Q: What does DFT-r2SCAN give for TiRhPtCu (space group F-43m)?
A: The mean atomic volume is 13.9 A^3/atom.

Task: estimate the DFT-r2SCAN result for RhIrGaAl (space group F-43m).
Answer: average Bader volume of Rh 17.6 Å3, average Bader volume of Ir 21.6 Å3, average Bader volume of Ga 10.1 Å3 and average Bader volume of Al 4.6 Å3

Task: estimate the GW (G₀W₀@r2SCAN) result for neodymium metaphosphate (space group C2221) (remark: 4f levels left out).
Answer: calculated direct gap E_g^dir 9.08 eV, quasiparticle renormalization factor Z at the VBM 0.81 and Z_CBM 0.87

Q: What does r2SCAN+rVV10 give for CsNaThCl6 (space group P-31c)?
A: The energy separation between the two highest valence bands is 0.00 eV.

Task: estimate the DFT-r2SCAN result for Fe3Co4 (space group R-3m).
Answer: imaginary dielectric function ε_2 (interband only) at 0.5 eV 33, imaginary dielectric function ε_2 (interband only) at 0.75 eV 28, imaginary dielectric function ε_2 (interband only) at 1 eV 20, imaginary dielectric function ε_2 (interband only) at 1.25 eV 14, imaginary dielectric function ε_2 (interband only) at 1.5 eV 13 and imaginary dielectric function ε_2 (interband only) at 2 eV 15

Task: estimate the DFT-r2SCAN result for GdWN3 (space group P21/m).
Answer: effective mass of electrons along the crystallographic b axis 0.90 m_e, electron mass 14° off the [101] direction 0.98 m_e and electron mass 7° off the [10−1] direction 1.6 m_e

Task: estimate the DFT-r2SCAN result for Nb14FeIr (space group P4/mmm).
Answer: average net Bader charge per Nb atom 0.19 e, average net Bader charge per Fe atom -0.70 e and average net Bader charge per Ir atom -1.95 e

Task: estimate the r2SCAN+U result for RaLaCoIrO6 (space group P1).
Answer: electron mass 7° off the [110] direction 1.5 m_e and m_e* at 20° from the ab-plane normal 3.8 m_e

Task: estimate the DFT-r2SCAN result for TiNiPdCu (space group I-4m2).
Answer: number of electrons in occupied 3d states per Ti atom 2.9, Ti 3d-band center vs. E_F (occupied states) -2.39 eV, number of electrons in occupied 3d states per Ni atom 8.9, Ni 3d-band center vs. E_F (occupied states) -1.82 eV, number of electrons in occupied 4d states per Pd atom 9.2 and Pd 4d-band center vs. E_F (occupied states) -3.97 eV

Task: estimate the r2SCAN+rVV10 result for NiPd2Se6 (space group C2/m).
Answer: elastic constant C44 34.6 GPa, elastic constant C55 6.1 GPa, elastic constant C66 2.9 GPa, elastic constant C15 3.1 GPa, elastic constant C25 -8.3 GPa and elastic constant C35 -15.4 GPa

Task: estimate the r2SCAN+U result for KNiAsO4 (space group R-3).
Answer: average spin moment m_s per Ni site including the moments it induces 2 μ_B

Task: estimate the DFT-r2SCAN result for BaMg5As4 (space group P-3m1).
Answer: K/μ 1.93, longitudinal elastic wave velocity (v_l) 4.85 km/s, transverse acoustic velocity 2.68 km/s, average sound speed v_avg 2.99 km/s, θ_Debye 308 K and glass limit of κ_lat 0.68 W/m·K

Task: estimate the r2SCAN with spin–orbit coupling result for BiMgIrO6 (space group P-31c).
Answer: magnetocrystalline anisotropy K 5.92 MJ/m³ and magnetic anisotropy ΔE 4.0 meV per magnetic atom

Task: estimate the r2SCAN+rVV10 result for neptunium(III) bromide (space group P63/m).
Answer: splitting between the top valence band and the next same-spin band 0.00 eV

Q: What does DFT-r2SCAN give for V2MoCr3 (space group Cmmm)?
A: The reflectivity (450 nm) is 59 %, the reflectivity (550 nm) is 59 %, the reflectivity (633 nm) is 56 % and the reflectivity (650 nm) is 56 %.

Q: What does DFT-r2SCAN give for SrNi2Rh (space group Pmmn)?
A: The mean atomic volume is 19.6 A^3/atom.

Q: What does r2SCAN+U give for TlAgPuCl5 (space group C2/c)?
A: The saturation magnetisation μ_0M_s is 0.24 T.

Task: estimate the DFT-r2SCAN result for Tb2Pt7In16 (space group Cmmm).
Answer: Tb 5d partial density of states at the Fermi level per eV per Tb atom 0.73, Pt 5d partial density of states at the Fermi level per eV per Pt atom 0.21, In 5s partial density of states at the Fermi level per eV per In atom 0.060 and In 5p partial density of states at the Fermi level per eV per In atom 0.34

Task: estimate the DFT-r2SCAN result for Sc6Co5Zn (space group Immm).
Answer: number of electrons in occupied 3d states per Sc atom 2.0, Sc 3d-band center vs. E_F (occupied states) -1.73 eV, number of electrons in occupied 3d states per Co atom 7.9, Co 3d-band center vs. E_F (occupied states) -1.86 eV, number of electrons in occupied 3d states per Zn atom 9.9 and Zn 3d-band center vs. E_F (occupied states) -7.34 eV

Task: estimate the r2SCAN+rVV10 result for SrCaN (space group P21/m) (remark: metallic, and in good metals electrons carry most of the heat).
Answer: K/μ 2.70, longitudinal elastic wave velocity (v_l) 3.99 km/s, transverse acoustic velocity 1.99 km/s, average sound speed v_avg 2.23 km/s, θ_Debye 222 K and glass limit of κ_lat 0.50 W/m·K

Task: estimate the DFT-r2SCAN result for Gd3Cu3Sb4 (space group I-43d).
Answer: average net Bader charge per Gd atom 1.59 e, average net Bader charge per Cu atom -0.44 e and average net Bader charge per Sb atom -0.86 e

Task: estimate the r2SCAN+rVV10 result for La8As4PS3 (space group R-3m).
Answer: mean atomic volume 27.6 A^3/atom

Task: estimate the r2SCAN+rVV10 result for Au2GeV2Se4 (space group P21/c).
Answer: number of electrons in occupied 3d states per V atom 3.9, V 3d-band center vs. E_F (occupied states) -2.11 eV, number of electrons in occupied 4p states per Se atom 4.4 and Se 4p-band center vs. E_F (occupied states) -3.47 eV

Task: estimate the r2SCAN+rVV10 result for ordered Cs0.5Na0.5AlCl4 (space group R-3).
Answer: average net Bader charge per Cs atom 0.89 e, average net Bader charge per Na atom 0.89 e, average net Bader charge per Al atom 2.46 e and average net Bader charge per Cl atom -0.84 e